{"formula": "an extra O atom in amorphous Ru50Ta50", "case": "in one cell, at the highest saddle of the easiest endless path, with nearby atoms Ta 2.00, Ta 2.00, Ta 2.02 Å away", "xc": "DFT-r2SCAN", "remark": "a learned potential made the glass", "q_Bader(O) [e]": -1.26, "approximate partial volume of O [Å³]": 7.4, "maximum host-atom displacement d_max (found for tantalum) [angstrom]": 0.41}
{"formula": "HfO₂(001) (monoclinic, fluorinated, bridging F: 7.6 nm⁻²)", "case": "O atom (bonded to Mo, and to Hf of the surface) of intact adsorbed MoO2Cl2, coverage = 0.95/nm2", "xc": "r²SCAN on r²SCAN+rVV10 geometries", "remark": "one of several forms of this termination; the surface is metastable, as it has a lower form; partly dissociated, with a bond stretched by over 18%", "initial-state Bader charge of O (no core hole) [e]": -0.95, "Bader charge on core-ionised O, counting the hole's positive charge [e]": -0.64, "adsorbate Bader electron gain in the core-hole state (overstates charge transfer)": 0.27}
{"formula": "bixbyite In₂O₃", "sg": "Ia-3", "case": "P-on-In substitution, +2 charge state, on the indium site with 6 oxygen neighbors between 2.13 and 2.23 Å", "xc": "DFT-r2SCAN", "q_Bader(O) averaged over 4 atoms 1.6 Å from the defect center [e]": -1.49, "q_Bader(O) averaged over 2 atoms 2.8 Å from the defect center [e]": -1.25, "q_Bader(In) averaged over 2 atoms 3.4 Å from the defect center [e]": 1.94, "q_Bader(In) averaged over 2 atoms 3.5 Å from the defect center [e]": 1.94, "q_Bader(In) averaged over 2 atoms 3.6 Å from the defect center [e]": 1.94, "q_Bader(In) averaged over 3 atoms 3.7 Å from the defect center [e]": 1.92}
{"formula": "amorphous InGaZnO4 with 6.9 OH per nm²", "case": "surface O atom (bonded to H, Ga and Zn, and to Mo of the adsorbate; 0.3 Å below the adsorbate-free surface's top heavy atom) beside intact adsorbed MoO2Cl2, coverage 0.86 per nm²", "xc": "r²SCAN on r²SCAN+rVV10 geometries", "remark": "one small patch, and a learned potential made the glass; the surface is metastable, as it has a lower form; partly dissociated, with a bond stretched by over 18%; at best metastable, as a reacted form is lower; a bond of the surface opens", "initial-state Bader charge of O (no core hole) [e]": -1.29, "Bader charge on core-ionised O, counting the hole's positive charge [e]": -0.92}
{"formula": "anatase TiO2", "sg": "I41/amd", "case": "vacancy of O next to a vacancy of Ti, charge -2", "xc": "DFT-r2SCAN", "remark": "HSE06 may give another structure", "Bader charge of one O atom 2.0 Å from the defect center [e]": -1.06, "q_Bader(O) averaged over 2 atoms 2.2 Å from the defect center [e]": -1.02, "Bader charge of one Ti atom 2.6 Å from the defect center [e]": 2.26, "Bader charge of one O atom 2.7 Å from the defect center [e]": -1.05, "Bader charge of one O atom 2.9 Å from the defect center [e]": -1.00, "Bader charge of one O atom 3.1 Å from the defect center [e]": -1.20}
{"formula": "hydroxylated hexagonal La₂O₃(0001) (10.0 OH/nm²)", "case": "surface O atom (bonded to H and 2 La, and to Hf of the adsorbate; level with the adsorbate-free surface's top heavy atom) beside the adsorbed product of the step O-H* + O-Hf(NMe2)3* → (O)2Hf(NMe2)2* + HNMe2 (earlier: Hf(NMe2)4 binds at O-H and loses NMe2 as HNMe2), coverage = 0.83/nm2", "xc": "r²SCAN on r²SCAN+rVV10 geometries", "remark": "one of several forms of this termination; the surface is metastable, as it has a lower form; the product may have lower forms", "initial-state Bader charge of O (no core hole) [e]": -1.36}
{"formula": "monoclinic ZrO2", "sg": "P21/c", "case": "As on O's site, charge -1, on the O site with 3 Zr at 2.05 to 2.16 Å", "xc": "DFT-r2SCAN", "q_Bader(O) averaged over 3 atoms 2.9 Å from the defect center [e]": -1.36, "Bader charge of one O atom 3.0 Å from the defect center [e]": -1.31, "Bader charge of one Zr atom 3.1 Å from the defect center [e]": 2.63, "Bader charge of one O atom 3.1 Å from the defect center [e]": -1.35, "q_Bader(O) averaged over 2 atoms 3.2 Å from the defect center [e]": -1.31, "Bader charge of one O atom 4.8 Å from the defect center [e]": -1.30}
{"formula": "α-cristobalite SiO2(101) with 4.9 single silanols per nm²", "case": "surface O atom (bonded to H and Si, and to Si of the adsorbate; donating an H bond to O; 0.3 Å below the adsorbate-free surface's top heavy atom) beside intact adsorbed SiH2, coverage 0.61 per nm²", "xc": "r²SCAN on r²SCAN+rVV10 geometries", "remark": "at best metastable, as a reacted form is lower", "initial-state Bader charge of O (no core hole) [e]": -1.55, "Bader charge on core-ionised O, counting the hole's positive charge [e]": -0.94}
{"formula": "bare Ge(100), with buckled dimers (p(2×2))", "case": "O atom (bonded to 3 Ge of the surface) of reacted O3 (split into O (on Ge) and O2 (on Ge)), coverage 0.78 per nm²", "xc": "r²SCAN on r²SCAN+rVV10 geometries", "remark": "other products may be lower", "initial-state Bader charge of O (no core hole) [e]": -1.28, "Bader charge on core-ionised O, counting the hole's positive charge [e]": -0.83, "adsorbate Bader electron gain in the core-hole state (overstates charge transfer)": 0.50}
{"formula": "Al", "sg": "Fm-3m", "case": "O interstitial at the (111) ISF", "xc": "r²SCAN (VASP)", "Bader charge on O at the most stable fault site [e]": -1.9, "minimum O–Al separation for the most stable site within the fault [angstrom]": 1.868, "Bader charge on O in the bulk-like region far from the fault [e]": -1.9, "distance from O to its nearest Al neighbor in the bulk-like region far from the fault [angstrom]": 1.865, "relaxation volume at a bulk-like site far from the fault plane [Å³]": 9.4}
{"formula": "tetragonal rutile SnO₂", "case": "Cd-on-Sn substitution, charge state -2", "xc": "DFT-r2SCAN", "q_Bader(O) averaged over 6 atoms 2.2 Å from the defect center [e]": -1.27, "q_Bader(Sn) averaged over 2 atoms 3.2 Å from the defect center [e]": 2.58, "q_Bader(O) averaged over 4 atoms 3.6 Å from the defect center [e]": -1.29, "q_Bader(Sn) averaged over 3 atoms 3.7 Å from the defect center [e]": 2.57}
{"formula": "bare Mo(110)", "case": "O atom (bonded to C and Si, and to 2 Mo of the surface) of intact adsorbed Si(OEt)4, coverage 0.89 per nm²", "xc": "r²SCAN on r²SCAN+rVV10 geometries", "remark": "partly dissociated, with a bond stretched by over 18%", "initial-state Bader charge of O (no core hole) [e]": -1.29, "Bader charge on core-ionised O, counting the hole's positive charge [e]": -0.81, "adsorbate Bader electron gain in the core-hole state (overstates charge transfer)": 0.58}
{"formula": "Ir(111), with a quarter layer of O in fcc hollows (2×2)", "case": "O atom (bonded to C and Mo) of intact adsorbed Mo(CO)6, coverage 0.98 per nm²", "xc": "r²SCAN on r²SCAN+rVV10 geometries", "remark": "partly dissociated, with a bond stretched by over 18%; at best metastable, as a reacted form is lower; a bond of the surface opens", "initial-state Bader charge of O (no core hole) [e]": -1.20, "Bader charge on core-ionised O, counting the hole's positive charge [e]": -0.75, "adsorbate Bader electron gain in the core-hole state (overstates charge transfer)": 0.98}
{"formula": "α-Al2O3", "sg": "R-3c", "case": "Ga on Al's site next to a vacancy of Al, charge -3, atom: O with 2 Al at 1.76 to 1.83 Å and 1 Ga at 1.80 Å, 1.8 Å from the defect", "xc": "DFT-r2SCAN", "ground-state partial charge on oxygen from Bader analysis [e]": -1.52, "shift in the QTAIM atomic charge of O from its value in the defect-free crystal [e]": 0.16}
{"formula": "Ru(0001) with one hcp-bound O atom per four top-layer Ru atoms (2×2 periodicity)", "case": "surface O atom (bonded to 3 Ru, and to Si of the adsorbate; 0.4 Å above the adsorbate-free surface's top heavy atom) beside the adsorbed product of the step SiMe3(NMe2) → SiMe3* + NMe2*, coverage = 0.99/nm2", "xc": "r²SCAN on r²SCAN+rVV10 geometries", "remark": "the product may have lower forms", "initial-state Bader charge of O (no core hole) [e]": -1.33, "Bader charge on core-ionised O, counting the hole's positive charge [e]": -0.88}
{"formula": "zincite (ZnO)", "case": "Li interstitial defect, charge state +1", "xc": "DFT-r2SCAN", "q_Bader(O) averaged over 3 atoms 1.9 Å from the defect center [e]": -1.32, "q_Bader(Zn) averaged over 3 atoms 2.4 Å from the defect center [e]": 1.25, "q_Bader(Zn) averaged over 3 atoms 2.5 Å from the defect center [e]": 1.25, "Bader charge of one O atom 2.5 Å from the defect center [e]": -1.28, "q_Bader(O) averaged over 2 atoms 2.6 Å from the defect center [e]": -1.28, "q_Bader(O) averaged over 3 atoms 3.8 Å from the defect center [e]": -1.27}
{"formula": "cubic Sc₂O₃", "case": "H interstitial defect adjacent to a vacant Sc site, -2 charge state, on the scandium site with 6 oxygen neighbors between 2.08 and 2.16 Å", "xc": "DFT-r2SCAN", "Bader charge of one O atom 1.5 Å from the defect center [e]": -1.42, "Bader charge of one O atom 1.9 Å from the defect center [e]": -1.33, "q_Bader(O) averaged over 2 atoms 2.6 Å from the defect center [e]": -1.32, "Bader charge of one O atom 2.7 Å from the defect center [e]": -1.31, "Bader charge of one O atom 2.9 Å from the defect center [e]": -1.33, "Bader charge of one Sc atom 3.0 Å from the defect center [e]": 2.07}
{"formula": "orthorhombic Hf0.5Zr0.5O2 between TiN(111) electrodes with 5.6 more O per nm²", "case": "O atom (bonded to 1 Al at 1.94 Å, 2 Zr at 2.11 to 2.34 Å and 1 Hf at 2.16 Å; bonded to the added Al; 3.6 Å into the orthorhombic Hf0.5Zr0.5O2 from the electrode's outer plane that the polarization points towards) at Al on Hf's site (3.1 Å into the orthorhombic Hf0.5Zr0.5O2 from the electrode's outer plane that the polarization points towards) in a stack", "xc": "DFT-r2SCAN", "remark": "one small model of the interface; the oxide has a head-to-head domain wall", "ground-state atoms-in-molecules (AIM) charge on O [e]": -1.45}
{"formula": "monoclinic Ga₂O₃", "case": "vacant O site adjacent to a S-on-O substitution, 0 charge state, on the oxygen site with 3 gallium neighbors between 1.84 and 1.94 Å", "xc": "DFT-r2SCAN", "q_Bader(O) averaged over 2 atoms 4.4 Å from the defect center [e]": -1.31}
{"formula": "MgO", "sg": "Fm-3m", "case": "B on Mg's site, charge +1, atom: O with 5 Mg at 2.00 to 2.06 Å, 2.9 Å from the defect", "xc": "DFT-r2SCAN", "ground-state partial charge on oxygen from Bader analysis [e]": -1.64, "shift in the QTAIM atomic charge of O from its value in the defect-free crystal [e]": 0.03}